Simulation summary

DFT (PBEsol) run on Ba2MgZnN (P4/mmm, no. 123) finished: formation energy = -0.29 eV/atom
DFT (LDA) run on SnZr2Se3Te2S (Cm, no. 8) (remark: doubtful: it includes the strain energy of another functional's geometry) finished: formation energy = -0.93 eV/atom